BiZr4Te3 (Pmmn) | r²SCAN+D4 | density 7.60 g/cm³ | energy above competing phases 23 meV/atom | states at Fermi level 0.60 per eV per atom
InGaBi2(1 0 3) surface (#129) | r²SCAN+rVV10 | surface energy 0.47 J/m2
AlZr6N4 (#63) | DFT-r2SCAN | shear modulus 113 GPa | Young's modulus 282 GPa
Zr5Ti7O24 (#7) | DFT-HSE06 | calculated least direct gap 4.84 eV | calculated band gap with spin-orbit coupling 4.84 eV